reduced-density amorphous InGaZnO$_{4}$ (ρ = 5.24 g cm⁻³), O atom (bonded to 1 In, 1 Ga and 2 Zn at 1.85 to 2.19 Å), defect-free, quenched sample 5 by HSE06 on r2SCAN geometries (remark: such values missed their lab check; a learned potential made the glass) → ¹⁷O NMR quadrupolar coupling parameter C_Q -2.51 MHz